We ran DFT (r2SCAN) on missing O atom with S added, near the boundary of amorphous SiO₂ on amorphous InGaZnO₄ (model 2) (1.3 Å into the amorphous InGaZnO4 from interface 2) (remark: one site in one model; the glass itself may hold the carrier; the passivant doesn't stay bonded at the defect; includes a wider rearrangement of the stack; an unsure charge correction; its depth differs with its charge; the same calculation in HSE06 missed its lab check) and found that its (+6/+4) charge transition level above the a-InGaZnO₄ VBM is 0.89 eV.